| formula | space group | system | functional | remark | result |
|---|---|---|---|---|---|
| dried amorphous SiO2, with strained, exposed Si and 1.4 free OH per nm² | - | C atom (bonded to H and 2 C; one of 5 alike) of intact adsorbed aniline, coverage 0.69 per nm² | HSE06 ΔSCF on r2SCAN+rVV10 geometries | not checked against measurements; one small patch, and a learned potential made the glass; the surface is metastable, as it has a lower form | C 1s BE shift vs. C bound to H and 2 C in aniline vapor, averaged over 5 such atoms 0.75 eV |
| Ta2N | P-3m1 | free-standing 0.71 nm thick (10-10) film, 8 atomic layers, both faces Ta-terminated and cut 0.89 Å above the next Ta layer | r2SCAN | magnetic here, unlike the bulk, perhaps spuriously; functionals differ widely on its moments | highest atom-resolved magnetic moment 0.18 Bohr magnetons; min. on-site moment μ_min (negative if antiparallel to μ_max) 0.00 Bohr magnetons; net magnetic moment per 8-atom cell (sum of atomic moments) 0.38 Bohr magnetons |
| gas-phase dissociative ionization e⁻ + YCp2(SH) → YCp2⁺ + SH + 2 e⁻ | - | - | B2GP-PLYP-D3(BJ)//ωB97X-D3(BJ) | not checked against measurements | thermodynamic energy threshold E_thr at 0 K 9.06 eV |
| interstitial oxygen in amorphous indium gallium oxide (In:Ga = 1:1) | - | at a site where it rests at charge 0 as a peroxide ion, with O bonded to Ga at 1.89 Å, In at 2.21 Å, and O bonded to In at 2.15 Å, Ga at 2.27 Å, In at 2.37 Å | HISS | a learned potential made the glass; not checked against measurements, and a related check on crystals missed; one site in one model | (2-/0) level's depth below the conduction band minimum 1.62 eV; (2-/0) level relative to the valence band maximum 1.93 eV |
| SiH3N(CH3)2 on δ-Ni2Si(100) in the b < a < c setting, Ni-terminated, precovered with N(CH3)2 (3.8 nm⁻²) | - | 1.05 nm² cell | rev-vdW-DF2 | the surface itself rearranges; the layer rearranges into a higher form than its reference, and a lower one may exist | shortest Si-Ni distance (adsorbate Si, surface Ni) 2.27 Å; shortest H-Ni distance (adsorbate H, surface Ni) 1.52 Å; intra-adsorbate C–N bond length 1.45 Å; intra-adsorbate N–Si bond length 1.75 Å; max. Si-H bond length (adsorbate) 1.77 Å |
| free-standing Hf0.5Zr0.5O2 slab (parent phase: monoclinic P21/c, orientation: (-111), cation layers: 6) | - | Hf and Zr in alternate planes, 2×1 cell, bare, doped with 2 La for Hf and 1 O vacancy per 88 Å² cell, dopants in the middle layers | one-shot HSE06 on r2SCAN+rVV10 orbitals and geometries | not checked against measurements | ΔE_sol(La) (hex. La2O3 in, monoclinic HfO2 out) 1.060 eV per La |
| gaseous Co(vtms)(CO)2(NO) | - | name: dicarbonyl(nitrosyl)(vinyltrimethylsilane)cobalt | ωB97M-V without VV10//ωB97X-D3(BJ) | not checked against measurements; spin-contaminated | mean static electronic polarizability volume α′ 23.9 Å3 |
| zinc-blende InP | F-43m | Be on In's site, charge -1, atom: P with 1 Be at 2.24 Å and 3 In at 2.56 Å, 2.2 Å from the defect | r2SCAN | - | P Bader charge q (ground state) -1.03 e; P Bader charge variation ΔQ with respect to the perfect lattice -0.21 e |
| a-InZnO (In:Zn = 2:1) | - | O atom (bonded to 3 In and 1 Zn; 3.63 Å from the defect) at an O vacancy (charge +2; the missing O was bonded to 2 In and 2 Zn; nearest metals Zn at 2.1 Å, In at 2.4 Å, Zn at 2.5 Å, In at 2.7 Å and In at 3.2 Å) | r2SCAN | such values missed their lab check; a learned potential made the glass | ¹⁷O NMR quadrupolar coupling parameter C_Q -1.81 MHz; asymmetry parameter of the nuclear quadrupole interaction 0.81 |
| HfO2 with the monoclinic P21/c structure, Nd acceptors on 6.25% of the cation sublattice, O-site vacancies (1.56%) providing charge compensation | - | clamped to the polar phase's (001) plane at 0% biaxial strain, in its own lowest orientation, one quasi-random Hf30Nd2O63 cell | LDA | not checked against measurements | average low-frequency dielectric constant at constant strain 17.7; static permittivity normal to the film at fixed strain, with its long axis along the film's normal and its twofold axis in the film's plane 14.9; average high-frequency dielectric constant ε∞ 4.98; lowest principal low-frequency permittivity at constant strain, electronic plus ionic 14.7; intermediate principal value of the clamped static dielectric tensor 18.8; highest principal static relative permittivity at constant strain 19.7 |
| single Cs atom on free-standing monolayer 1H-MoTe2 with one Te of the top layer substituted by O | - | where it lands from below | r2SCAN+rVV10 | - | Bader charge of Cs 0.87 e; Hirshfeld magnetic moment of Cs 0.00 Bohr magnetons; net magnetic moment (spin) 1 Bohr magnetons; minimum Cs–Te distance 3.69 Å |
| bare Pt(111) | - | O atom (in C5MoO5; bonded to C; O-C 1.13 Å) of reacted Mo(CO)6 (split into C5MoO5 (on Pt) and CO (on Pt)), coverage 0.94 per nm² | PBEsol ΔSCF on r2SCAN+rVV10 geometries | its lab check passed, but had no case like this; other products may be lower; a charge-transfer final state, so the main line may lie higher | O 1s BE (vs. EF, one-point calibration to experiment) 532.62 eV |
| gaseous GeF3(OH) | - | name: trifluoro(hydroxy)germane | binary-encounter-Bethe (BEB) theory on G0W0 levels//ωB97X-D3(BJ) | not checked against measurements | electron energy at the peak of the ionisation cross section 108 eV |
| cubic O3Sc2 | No. 206 | interstitial Ag | HSE06 | a lower state may be missing; less sure for a partly filled d or f shell; the host's gap may be too narrow; this method missed its lab check | (2+/3+) level relative to the valence band maximum 0.63 eV; (2+/3+) level's depth below the conduction band minimum 5.08 eV; (+/2+) level relative to the valence band maximum 1.01 eV; (+/2+) level's depth below the conduction band minimum 4.71 eV |
| ScAl | Pm-3m | B migration by the interstitial mechanism | r2SCAN+rVV10 on rescaled r2SCAN geometries | not checked against measurements; the whole cell distorts at a saddle, so it may depend much on the cell's size | migration barrier for 3D diffusion without ZPE correction 0.73 eV; 3D diffusion barrier with r2SCAN zero-point correction 0.68 eV |
| bare m-HfO2(001) surface | - | surface Hf atom (bonded to 4 O, and to O of the adsorbate; 0.9 Å below the adsorbate-free surface's top heavy atom) beside reacted Si(OEt)4 (split into C6H15O3Si (on Hf and O) and C2H5O (on Hf)), coverage 0.95 per nm² | r2SCAN ΔSCF on r2SCAN+rVV10 geometries | its lab check passed, but had no case like this; the surface is metastable, as it has a lower form; its calibration, in a metal, may not carry over; other products may be lower; less sure for a transition metal in a compound | BE(Hf 4f7/2) relative to E_vac of the surface prior to adsorption (single-line experimental calibration) 22.32 eV |